Computed values

r2SCAN with HSE06 band edges run on Y2ScN3 (space group P-3m1), interstitial Sc, in the growth that favours it most (remark: further charges may be stable) finished: formation energy (charge +3, Fermi level at VBM) = 0.29 eV, formation energy (charge +2, Fermi level at VBM) = 1.27 eV, formation energy (charge +1, Fermi level at VBM) = 2.26 eV
r2SCAN+U with HSE06's shift run on a-Si₃₂.₆La₈.₂O₂₂.₅N₃₆.₇ (remark: a learned potential made the glass) finished: calculated band gap energy by the Tauc method = 4.404 eV, n at 633 nm = 1.957
r2SCAN+rVV10 run on amorphous arsenic-tellurium-selenium (11 at.% As, 28 at.% Te and 61 at.% Se) finished: formation energy = 0.056 eV/atom
hybrid DFT (HSE06) run on ordered ZrSe₀.₅S₁.₅ (space group C2/m), V_Zr center, crystallographic site 4i, (x, y, z) = (0.25, 0, 0.63) finished: transition level (2+/0) above E_v = 0.48 eV, transition level (2+/0) below E_c = 0.86 eV, transition level (0/2-) above E_v = 1.02 eV, transition level (0/2-) below E_c = 0.32 eV, transition level (2-/4-) above E_v = 1.27 eV, transition level (2-/4-) below E_c = 0.07 eV